Zn2Al3Sb3Te2 [C2] / an optimally tuned hybrid (PBE-based, with a spin-orbit correction) / offset of the lowest direct gap above the band gap, calculated with the optimally tuned hybrid 0.13 eV
MnFe<sub>3</sub>N<sub>4</sub> [P-4m2] / r2SCAN / energy relative to the most stable decomposition products 30 meV per atom / total density of states (TDOS) at E<sub>F</sub> 0.20 per eV per atom
marcasite-type RuAs2 [Pnnm], (101) surface / r2SCAN / adsorption energy of intact H<sub>2</sub> (r²SCAN) -0.61 eV
AlSi<sub>2</sub>B<sub>4</sub>O<sub>5</sub>N<sub>4</sub>(OH) [P-1] / G0W0@r2SCAN / calculated difference between the direct and fundamental G0W0 band gaps without excitonic effects 0.70 eV